{"compound": "IrNi₁₂Ga₃", "space_group": "#123", "method": "MS-PBEl", "magnetic moment [μB/atom]": 0.31}
{"compound": "TmCuGe", "space_group": "#186", "system": "+2.4% uniaxial strain along [11-20], other dimensions held", "method": "DFT-PBEsol", "magnetic moment [μB/atom]": 0.52}
{"compound": "MnFe₄Al₃", "space_group": "#123", "system": "+1% uniaxial strain along [001]", "method": "DFT-PBEsol", "remark": "doubtful: the run may have ended in a false, metastable or unconverged electronic or spin state", "magnetic moment [μB/atom]": 0.24}
{"compound": "URhSb", "space_group": "#216", "method": "DFT-r2SCAN", "magnetic moment [μB/atom]": 0.67}